Computed values

LiNi₃O₄ (Pm3̄m) was studied in PBEsol, harmonic, where its lowest optical phonon at Γ (negative if imaginary) by PBEsol equals 142 cm⁻¹, its highest phonon at Γ without the LO shift by PBEsol equals 475 cm⁻¹, its lowest phonon among the waves that double the cell (negative if imaginary) by PBEsol equals 125 cm⁻¹, its most imaginary phonon (negative, or 0 if there is none) by PBEsol equals 0 cm⁻¹, its top of the phonon spectrum by PBEsol equals 475 cm⁻¹ and its mean phonon frequency by PBEsol equals 305 cm⁻¹. UCo2B2 (I4/mmm) was studied in PBEsol, harmonic, where its lowest optical phonon at Γ (negative if imaginary) by PBEsol equals 167 cm⁻¹, its highest phonon at Γ without the LO shift by PBEsol equals 538 cm⁻¹, its lowest phonon among the waves that double the cell (negative if imaginary) by PBEsol equals 94 cm⁻¹, its most imaginary phonon (negative, or 0 if there is none) by PBEsol equals 0 cm⁻¹, its top of the phonon spectrum by PBEsol equals 555 cm⁻¹ and its mean phonon frequency by PBEsol equals 304 cm⁻¹. TaBe₂B₂ (I4/mmm) was studied in PBEsol, harmonic, where its lowest optical phonon at Γ (negative if imaginary) by PBEsol equals 339 cm⁻¹, its highest phonon at Γ without the LO shift by PBEsol equals 829 cm⁻¹, its lowest phonon among the waves that double the cell (negative if imaginary) by PBEsol equals 111 cm⁻¹, its most imaginary phonon (negative, or 0 if there is none) by PBEsol equals 0 cm⁻¹, its top of the phonon spectrum by PBEsol equals 829 cm⁻¹ and its mean phonon frequency by PBEsol equals 480 cm⁻¹. Within PBEsol, harmonic, NbSb (P63/mmc) (element: Sb) is found to have a lowest optical phonon at Γ (negative if imaginary) by PBEsol of 138 cm⁻¹, a highest phonon at Γ without the LO shift by PBEsol of 242 cm⁻¹, a lowest phonon among the waves that double the cell (negative if imaginary) by PBEsol of 79 cm⁻¹, a most imaginary phonon (negative, or 0 if there is none) by PBEsol of 0 cm⁻¹, a top of the phonon spectrum by PBEsol of 249 cm⁻¹ and a mean phonon frequency by PBEsol of 164 cm⁻¹. Na2BaAg2Se3 (P-4m2) (element: Ba) was studied in PBEsol, harmonic, where its lowest optical phonon at Γ (negative if imaginary) by PBEsol equals 37 cm⁻¹, its highest phonon at Γ without the LO shift by PBEsol equals 243 cm⁻¹, its lowest phonon among the waves that double the cell (negative if imaginary) by PBEsol equals 9 cm⁻¹, its most imaginary phonon (negative, or 0 if there is none) by PBEsol equals 0 cm⁻¹, its top of the phonon spectrum by PBEsol equals 251 cm⁻¹ and its mean phonon frequency by PBEsol equals 118 cm⁻¹. Within PBEsol, harmonic, Ac₃RuIr₂Sn₃ (P6̄2m) is found to have a lowest optical phonon at Γ (negative if imaginary) by PBEsol of 65 cm⁻¹, a highest phonon at Γ without the LO shift by PBEsol of 183 cm⁻¹, a lowest phonon among the waves that double the cell (negative if imaginary) by PBEsol of 43 cm⁻¹, a most imaginary phonon (negative, or 0 if there is none) by PBEsol of 0 cm⁻¹, a top of the phonon spectrum by PBEsol of 187 cm⁻¹ and a mean phonon frequency by PBEsol of 101 cm⁻¹. Within PBEsol, harmonic, CaAl2Ge2 (P-3m1) (element: Ge) is found to have a lowest optical phonon at Γ (negative if imaginary) by PBEsol of 89 cm⁻¹, a highest phonon at Γ without the LO shift by PBEsol of 311 cm⁻¹, a lowest phonon among the waves that double the cell (negative if imaginary) by PBEsol of 61 cm⁻¹, a most imaginary phonon (negative, or 0 if there is none) by PBEsol of 0 cm⁻¹, a top of the phonon spectrum by PBEsol of 335 cm⁻¹ and a mean phonon frequency by PBEsol of 196 cm⁻¹. Ca₃Y₅Cu₂Zn₂ (P4/mmm) (element: Ca) was studied in PBEsol, harmonic, where its lowest optical phonon at Γ (negative if imaginary) by PBEsol equals 29 cm⁻¹, its highest phonon at Γ without the LO shift by PBEsol equals 168 cm⁻¹, its lowest phonon among the waves that double the cell (negative if imaginary) by PBEsol equals 12 cm⁻¹, its most imaginary phonon (negative, or 0 if there is none) by PBEsol equals 0 cm⁻¹, its top of the phonon spectrum by PBEsol equals 204 cm⁻¹ and its mean phonon frequency by PBEsol equals 113 cm⁻¹.